Calculated properties

Calculations on spinel MgIn2O4 in Fd-3m, #227 (at 10 gigapascals) with HSE06@PBE yield a calculated direct band gap of 3.808 eV.

With PBE0@PBE, we obtain for a sheet of Sb4SeTe5 (+2% biaxial strain in its plane) an electron affinity of 4.3 eV.